1. GeSiO4 (P-421m), neutral Si-on-Ge antisite, 24-atom cell, from the pure elements: PBE (remark: doubtful: it includes the strain energy of another functional's geometry) formation energy E_f -3.0 eV
2. K2NaAlF6 (Fm-3m), neutral K vacancy, 40-atom cell, from the pure elements: r²SCAN formation energy E_f 7.4 eV
3. CdSn₅O₆ (#25), oxygen-site nitrogen (site 2 of 4), 8.33% N doping: PBE+D3(BJ) a-axis length 3.815 Å, lattice parameter b 11.52 Å, c 4.702 Å, avg. dopant–NN distance (4 neighbors) 2.191 Å, atomic volume change ΔΩ/Ω0 0.890 %
4. Ge₇Si₅ (#8): GFN1-xTB (tight binding) calculated largest gap near EF 0.238 eV, calculated energy separation between the highest filled and lowest empty states 0.238 eV
5. HfGeN₂O(010) (#9), 6.2 Å thick: PBE surface energy per unit area 1.3 J m⁻²
6. Ag₂CuSn(100) (#31), 6.9 Å thick: PBEsol E_vac − EF 4.6 eV
7. Zn5S3SeTe (Imm2): PBEsol atomic volume 21 Å^3/atom
8. SrSi₆N₈ (#44), nitrogen-site carbon (site 1 of 3), 6.25% C doping: PBEsol M_tot per cell 1 μ_B, maximum site-projected spin moment 0.325 μ_B
9. MgZn2O3, (010) film, about 15 Å thick ({110} on the underlying cubic axes), with Cd for the outermost Zn: PBE ionization energy 5.3 eV
10. BAlAsBi (R3m), (11-20) surface, 3.9 Å film: PET-MAD-S 1.6 (machine-learned potential) surface energy per unit area 0.6 J m⁻²
11. InAlN2 (R3m), Pb substituting for Al, 1 in 7: PBEsol calculated energy separation between the highest filled and lowest empty states 0.000 eV
12. tetragonal strontium disilicide(110), 14.0 Å thick: r²SCAN surface energy per unit area 0.7 J m⁻²
13. Mg₆As₂PBr₃ (#155): PBEsol hole effective mass (harmonic mean over directions) 0.494 m_e, isotropic shear modulus μ (Hill approximation) 13.05 GPa, modulus of elasticity (Hill average) 35.62 GPa, highest Γ-point phonon frequency of the simulation cell 293.2 1/cm, alloy formation enthalpy from the P6̄m2 parent compounds Mg₂PBr and Mg₂AsBr -1.039 meV atom⁻¹, ν_VRH 0.364
14. GaAl₄(001) (#12), 12.1 Å thick: PBEsol average DOS within approximately ±0.2 eV of the Fermi level 0.334 states/eV per atom
15. Li₃Co₂VO₆ (#12), neutral lithium vacancy (site 1 of 2), 24-atom supercell, elemental reference states: PBEsol formation energy E_f 2.2 eV
16. WMoGe2Si2 (P4mm): PBEsol average DOS within approximately ±0.4 eV of the Fermi level 0.202 states/eV per atom
17. HfNCl (Pmmn), neutral Cl-on-N antisite, 24-atom cell: LDA calculated largest gap near EF 1.761 eV, calculated energy separation between the highest filled and lowest empty states 0.408 eV [measured: undoped HfNCl (β, R-3m): band gap = 3.5 eV (indirect, approximate)]
18. ScAgSn (#157), tin-site aluminum (next to 6 Ag and 3 Sc), 1 in every 9 substituted: LDA (remark: doubtful: it includes the strain energy of another functional's geometry) energy of substitution -0.1 eV
19. MgCd₂ZnO₄(112̄0) (#156), 8.5 Å thick: PBEsol E_vac − E_CBM 4.8 eV
20. MoN (molybdenum mononitride) (#194): revPBE average DOS within approximately ±0.4 eV of the Fermi level 0.429 states/eV per atom
21. YTh₃ (#221): PET-MAD-S 1.6 (machine-learned potential) bulk elastic modulus 40 GPa
22. Fe2AsI (P4mm): HSE03 maximum site-projected spin moment 3.060 μ_B
23. HfMoAs₂ (#44), neutral arsenic vacancy (next to 4 Hf and 2 Mo), 36-atom supercell, elemental reference states: WC (remark: doubtful: it includes the strain energy of another functional's geometry) formation energy E_f 3.5 eV
24. NbZrCN(110) (#123), 4.5 Å thick: LDA E_vac − EF 3.2 eV
25. CuPt-ordered Ga₂PAs(112̄0), 7.8 Å thick: PBEsol calculated band-gap energy 1.0 eV [measured: bulk GaP0.5As0.5 (alloy, F-43m): band gap = 2.05 eV]
26. Cd₂Sn₃O₈(110) (#12), 10.9 Å thick: PBE ionization energy 6.8 eV
27. YSb (yttrium antimonide) (#71): LDA average DOS within approximately ±0.4 eV of the Fermi level 0.169 states/eV per atom
28. SnCdTe2 (R-3m), neutral Sn interstitial, 28-atom cell: PBEsol average DOS within approximately ±0.4 eV of the Fermi level 0.274 states/eV per atom
29. MnP-type palladium monosilicide (#62): LDA average DOS within approximately ±0.4 eV of the Fermi level 0.263 states/eV per atom
30. TaNbS₂Te₂ (#187), neutral tellurium vacancy, 24-atom supercell, elemental reference states: MACE-MPA-0 (machine-learned potential) (remark: doubtful: it includes the strain energy of another functional's geometry) formation energy E_f 1.7 eV
31. Cu2MnGaTe4 (I-4), Sn substituting for Ga, 1 in 4: PBEsol a-axis length 5.983 Å, c 12.01 Å, avg. dopant–NN distance (4 neighbors) 2.803 Å, atomic volume change ΔΩ/Ω0 1.657 %
32. InGaSb₂ (#156): LDA a-axis length 4.435 Å, c 21.68 Å